First-principles data

1. C2FeV5 in Pmn21, No. 31: r²SCAN mass per unit volume 6.609 g/cm3, ⟨d_NN⟩ 2.067 Å, length of lattice vector a 6.648 Å, unit-cell parameter b 5.314 Å, unit-cell parameter c 4.759 Å, mean separation ⟨d⟩ between vanadium and its 2 closest neighbors 2.118 Å
2. AsFe4Nb2P3Zr2 in Pm, No. 6: r²SCAN mass per unit volume 7.795 g/cm3, ⟨d_NN⟩ 2.390 Å, length of lattice vector a 6.260 Å, unit-cell parameter b 3.688 Å, unit-cell parameter c 7.007 Å, lattice angle β of the conventional cell 90.31 degrees
3. Ge3Pb in I-42d, No. 122: r²SCAN mass per unit volume 6.552 g/cm3, ⟨d_NN⟩ 2.541 Å, length of lattice vector a 6.018 Å, unit-cell parameter c 11.90 Å, mean separation ⟨d⟩ between lead and its 4 closest neighbors 2.724 Å
4. AsCu6SbSe8 in Amm2, No. 38: r²SCAN mass per unit volume 5.625 g/cm3, ⟨d_NN⟩ 2.398 Å, length of lattice vector a 7.978 Å, unit-cell parameter b 7.983 Å, unit-cell parameter c 11.21 Å, mean separation ⟨d⟩ between arsenic and its 4 closest neighbors 2.587 Å
5. CdCuMgO6Zn3 in P3, No. 143: r²SCAN mass per unit volume 5.488 g/cm3, ⟨d_NN⟩ 1.979 Å, length of lattice vector a 5.678 Å, unit-cell parameter c 5.337 Å, mean separation ⟨d⟩ between cadmium and its 4 closest neighbors 2.190 Å, mean separation ⟨d⟩ between copper and its 4 closest neighbors 1.962 Å
6. CuS4Zn3 in P-43m, No. 215: PBEsol mass per unit volume 4.322 g/cm3, ⟨d_NN⟩ 2.276 Å, length of lattice vector a 5.302 Å, mean separation ⟨d⟩ between zinc and its 4 closest neighbors 2.310 Å, mean separation ⟨d⟩ between copper and its 4 closest neighbors 2.255 Å
7. Ca2O6PdPt in P312, No. 149: HSE06 mass per unit volume 5.816 g/cm3, ⟨d_NN⟩ 2.078 Å, length of lattice vector a 5.419 Å, unit-cell parameter c 5.363 Å, mean separation ⟨d⟩ between palladium and its 6 closest neighbors 1.998 Å, mean separation ⟨d⟩ between platinum and its 6 closest neighbors 2.010 Å
8. Ga8N2As3PSb2 in C2: HSE06 mass per unit volume 5.596 g/cm3, ⟨d_NN⟩ 2.186 Å, length of lattice vector a 7.772 Å, unit-cell parameter b 10.65 Å, unit-cell parameter c 7.777 Å, lattice angle β of the conventional cell 90.00 degrees
9. TaNb2Si6 in C222: r²SCAN mass per unit volume 6.808 g/cm3, ⟨d_NN⟩ 2.572 Å, length of lattice vector a 4.790 Å, unit-cell parameter b 8.296 Å, unit-cell parameter c 6.571 Å, mean separation ⟨d⟩ between silicon and its 10 closest neighbors 2.693 Å
10. AlNb2O8Y in C2, No. 5: r²SCAN mass per unit volume 5.482 g/cm3, ⟨d_NN⟩ 1.891 Å, length of lattice vector a 6.765 Å, unit-cell parameter b 10.56 Å, unit-cell parameter c 4.914 Å, lattice angle β of the conventional cell 132.1 degrees
11. Br4ClI3 in Imm2, No. 44: r2SCAN+D3(BJ) mass per unit volume 4.349 g/cm3, ⟨d_NN⟩ 2.627 Å, length of lattice vector a 6.926 Å, unit-cell parameter b 16.71 Å, unit-cell parameter c 4.854 Å, mean separation ⟨d⟩ between chlorine and its 2 closest neighbors 2.556 Å
12. Lu4O9Sr3 in R32, No. 155: HSE06 mass per unit volume 7.407 g/cm3, ⟨d_NN⟩ 2.237 Å, length of lattice vector a 5.883 Å, unit-cell parameter c 24.83 Å, mean separation ⟨d⟩ between strontium and its 3 closest neighbors 2.497 Å
13. Cu3SbTe2S2 in P1: r²SCAN mass per unit volume 5.617 g/cm3, ⟨d_NN⟩ 2.378 Å, mean separation ⟨d⟩ between sulfur and its 4 closest neighbors 2.338 Å, mean separation ⟨d⟩ between tellurium and its 4 closest neighbors 2.640 Å
14. Al3As6GaIn4N2 in Cm, No. 8: r²SCAN mass per unit volume 5.195 g/cm3, ⟨d_NN⟩ 2.257 Å, length of lattice vector a 11.00 Å, unit-cell parameter b 7.987 Å, unit-cell parameter c 7.916 Å, lattice angle β of the conventional cell 90.12 degrees
15. AsBrMgTe2 in C2/m, No. 12: HSE06 mass per unit volume 4.676 g/cm3, ⟨d_NN⟩ 2.677 Å, length of lattice vector a 14.27 Å, unit-cell parameter b 3.994 Å, unit-cell parameter c 10.83 Å, lattice angle β of the conventional cell 91.21 degrees
16. ordered Sn0.625Ge0.375P in Cm, No. 8: r2SCAN+D3(BJ) mass per unit volume 4.448 g/cm3, ⟨d_NN⟩ 2.411 Å, length of lattice vector a 13.21 Å, unit-cell parameter b 7.611 Å, unit-cell parameter c 9.024 Å, lattice angle β of the conventional cell 119.3 degrees
17. Co2Cu8NiPt3 in C2, No. 5: PBEsol mass per unit volume 12.47 g/cm3, ⟨d_NN⟩ 2.501 Å, length of lattice vector a 4.450 Å, unit-cell parameter b 17.96 Å, unit-cell parameter c 4.449 Å, lattice angle β of the conventional cell 108.0 degrees
18. BGa2N3 in Amm2, No. 38: r2SCAN+rVV10 mass per unit volume 4.615 g/cm3, ⟨d_NN⟩ 1.582 Å, length of lattice vector a 6.087 Å, unit-cell parameter b 8.884 Å, unit-cell parameter c 5.117 Å, mean separation ⟨d⟩ between boron and its 3 closest neighbors 1.459 Å
19. Al5GaN5P in R3, No. 146: HSE06 mass per unit volume 3.578 g/cm3, ⟨d_NN⟩ 1.938 Å, length of lattice vector a 5.609 Å, unit-cell parameter c 15.62 Å, mean separation ⟨d⟩ between aluminum and its 3 closest neighbors 1.917 Å, mean separation ⟨d⟩ between gallium and its 3 closest neighbors 1.991 Å
20. Al3Ge2La3Ni in P-62m, No. 189: r²SCAN mass per unit volume 5.816 g/cm3, ⟨d_NN⟩ 2.825 Å, length of lattice vector a 7.277 Å, unit-cell parameter c 4.367 Å, mean separation ⟨d⟩ between lanthanum and its 11 closest neighbors 3.255 Å
21. AgCu4IrNi in Cm, No. 8: r²SCAN mass per unit volume 11.53 g/cm3, ⟨d_NN⟩ 2.497 Å, length of lattice vector a 8.840 Å, unit-cell parameter b 2.612 Å, unit-cell parameter c 7.654 Å, lattice angle β of the conventional cell 92.72 degrees
22. Al3Co2Cu3Ir in Fmm2, No. 42: r²SCAN mass per unit volume 8.846 g/cm3, ⟨d_NN⟩ 2.440 Å, length of lattice vector a 4.090 Å, unit-cell parameter b 12.28 Å, unit-cell parameter c 8.699 Å, mean separation ⟨d⟩ between cobalt and its 8 closest neighbors 2.483 Å
23. Si4TeS7 in P1: r2SCAN+D3(BJ) mass per unit volume 2.463 g/cm3, ⟨d_NN⟩ 2.160 Å, length of lattice vector a 6.404 Å, unit-cell parameter b 6.409 Å, unit-cell parameter c 7.833 Å, mean separation ⟨d⟩ between sulfur and its 2 closest neighbors 2.133 Å
24. ordered Sn2.5Si0.5N4 in R-3m, No. 166: HSE06 mass per unit volume 7.144 g/cm3, ⟨d_NN⟩ 2.023 Å, length of lattice vector a 6.233 Å, unit-cell parameter c 15.21 Å, mean separation ⟨d⟩ between silicon and its 4 closest neighbors 1.985 Å, mean separation ⟨d⟩ between tin and its 4 closest neighbors 2.116 Å
25. Hf4SSe3Te4 in Cm, No. 8: r2SCAN+D3(BJ) mass per unit volume 7.441 g/cm3, ⟨d_NN⟩ 2.690 Å, length of lattice vector a 13.18 Å, unit-cell parameter b 7.653 Å, unit-cell parameter c 9.036 Å, lattice angle β of the conventional cell 133.0 degrees
26. AgBi2Li2Sc in Cm, No. 8: PBEsol mass per unit volume 7.655 g/cm3, ⟨d_NN⟩ 2.837 Å, mean separation ⟨d⟩ between lithium and its 7 closest neighbors 2.859 Å, mean separation ⟨d⟩ between silver and its 7 closest neighbors 2.823 Å
27. PdPt3Se3Te5 in R3, No. 146: r²SCAN mass per unit volume 9.524 g/cm3, ⟨d_NN⟩ 2.652 Å, length of lattice vector a 9.269 Å, unit-cell parameter c 11.01 Å, mean separation ⟨d⟩ between selenium and its 4 closest neighbors 2.710 Å, mean separation ⟨d⟩ between tellurium and its 4 closest neighbors 2.770 Å
28. CdHg2Te6Zn3 in P31m, No. 157: PBEsol mass per unit volume 6.563 g/cm3, ⟨d_NN⟩ 2.682 Å, length of lattice vector a 7.671 Å, unit-cell parameter c 7.325 Å, mean separation ⟨d⟩ between cadmium and its 4 closest neighbors 2.779 Å, mean separation ⟨d⟩ between mercury and its 4 closest neighbors 2.789 Å
29. AsAu3CsRb2Sb in R3m, No. 160: HSE06 mass per unit volume 6.696 g/cm3, ⟨d_NN⟩ 2.973 Å, length of lattice vector a 6.620 Å, unit-cell parameter c 21.39 Å, mean separation ⟨d⟩ between arsenic and its 3 closest neighbors 2.503 Å, mean separation ⟨d⟩ between antimony and its 3 closest neighbors 2.651 Å
30. Al3As2B4InSb6 in Cm, No. 8: r2SCAN+rVV10 mass per unit volume 5.139 g/cm3, ⟨d_NN⟩ 2.326 Å, length of lattice vector a 27.73 Å, unit-cell parameter b 3.943 Å, unit-cell parameter c 6.826 Å, lattice angle β of the conventional cell 104.2 degrees
31. NbO9Sr3TaZn in P3m1, No. 156: HSE06 mass per unit volume 6.372 g/cm3, ⟨d_NN⟩ 2.124 Å, length of lattice vector a 5.672 Å, unit-cell parameter c 6.979 Å, mean separation ⟨d⟩ between tantalum and its 6 closest neighbors 1.978 Å, mean separation ⟨d⟩ between niobium and its 6 closest neighbors 1.977 Å
32. HfTiO4 in I41md: HSE06 mass per unit volume 7.030 g/cm3, ⟨d_NN⟩ 1.961 Å, length of lattice vector a 6.667 Å, unit-cell parameter c 6.172 Å, mean separation ⟨d⟩ between titanium and its 6 closest neighbors 1.973 Å, mean separation ⟨d⟩ between hafnium and its 6 closest neighbors 2.073 Å; vs measured: HfTiO4 (Pbcn): density = 7.21 g/cm³